DFT results

Calculations on Nb3W (R-3m) with DFT-HSE06 yield a calculated bandgap energy of 0.0 eV.
Calculations on a neutral Hf-on-Zr antisite defect (15-fold site) in Ga₃Zr₇Hf₃Sb₃ (P6̄2m) (32-atom cell, from the pure elements) with MACE-MPA-0 (machine-learned potential) yield a defect formation energy of 0.2 eV.
With r²SCAN+rVV10, we obtain for Mg₂GeSiO₆ (P2₁/c) a V/N of 9 Å3/atom.
Calculations on Co₄Mo₃NbSi₄ (Pm) with DFT-HSE06 yield an electronic DOS in a window of about ±0.4 eV centered on the Fermi energy of 0.364 states/eV per atom and an energy relative to the composition-weighted average of NbCoSi and MoCoSi in their Pnma forms of -7.784 meV per atom.
Calculations on a Te atom occupying a Cl lattice site (site 2 of 2) in nickel chloride (P6₃mc) (1 in 16) with DFT (LDA) (remark: doubtful: it includes the strain energy of another functional's geometry) yield a substitution energy of 2.0 eV.
With HSEsol, we obtain for the (112̄0) face of Cu₂MgSe₂ (R3̄m) (7.8 Å film) an ionisation energy of 5.6 eV.
With DFT-PBEsol, we obtain for a (100)-cut slab of ruthenium diboride (about 10 Å thick) an electronic DOS in a window of about ±0.2 eV centered on the Fermi energy of 0.282 states/eV per atom.
Calculations on Sn₂NiCu₂Au (C2/m) with SevenNet-l3i5 (machine-learned potential) (remark: without LO-TO splitting) yield a highest-frequency Γ mode without LO–TO splitting of 198 cm^-1.